formula	theory	remark	result
non-crystalline Si38O34.1N27.9	r²SCAN+rVV10	a learned potential made the glass	density 2.636 g/cm³; Young's modulus 146 GPa; mean coordination of the cations 3.99; mean bond length 1.689 Å; formation energy -1.97 eV/atom
amorphous Ga27Ge5Se68	r²SCAN+rVV10	a learned potential made the glass	density 4.560 g/cm³; Young's modulus 25.3 GPa; mean coordination 2.90; mean bond length 2.419 Å; formation energy -0.402 eV/atom
amorphous Ge34As19Ga7S40	a learned potential	-	density 3.854 g/cm³; number density 40.98 atoms/nm³; mean coordination 3.045
non-crystalline Zn-In-Si-O (cation ratio Zn:In:Si = 38:32:30)	r²SCAN+rVV10	a learned potential made the glass	density 4.894 g/cm³; Young's modulus 85.0 GPa; mean coordination of the cations 4.57; mean bond length 1.952 Å; formation energy -2.14 eV/atom
non-crystalline In-Zn-Ge-W-O (cation ratio In:Zn:Ge:W = 31:26:23:20)	r²SCAN+rVV10	a learned potential made the glass	density 6.006 g/cm³; Young's modulus 72.2 GPa; mean coordination of the cations 4.97; mean bond length 1.975 Å; formation energy -1.88 eV/atom
non-crystalline germanium-silicon-antimony-selenium (27 at.% Ge, 22 at.% Si, 12 at.% Sb and 39 at.% Se)	r²SCAN+rVV10	a learned potential made the glass	density 4.384 g/cm³; Young's modulus 37.1 GPa; mean coordination 3.11; mean bond length 2.459 Å; formation energy -0.109 eV/atom
non-crystalline germanium-phosphorus-tellurium-selenium (5 at.% Ge, 15 at.% P, 45 at.% Te and 35 at.% Se)	r²SCAN+rVV10	a learned potential made the glass	density 4.825 g/cm³; Young's modulus 17.9 GPa; mean coordination 2.38; mean bond length 2.546 Å; formation energy 0.0537 eV/atom
non-crystalline Zr-Ti-Nb-La-O (cation ratio Zr:Ti:Nb:La = 54:20:16:10)	r²SCAN+rVV10	a learned potential made the glass	density 5.249 g/cm³; Young's modulus 121 GPa; mean coordination of the cations 6.50; mean bond length 2.131 Å; formation energy -3.48 eV/atom